Calculated properties

* non-polar orthorhombic HfO₂ (space group Pbcn) doped with 6.25 cat.% Sc and charge-balanced by oxygen vacancies on 1.56% of oxygen sites, epitaxially strained to the (111) plane of the polar phase at +3% biaxial strain, in its own lowest-energy orientation, single Hf₃₀Sc₂O₆₃ SQS: r2SCAN+rVV10 volume/cation 35.89 Å³, average biaxial film stress σf (compressive negative) 2.3 GPa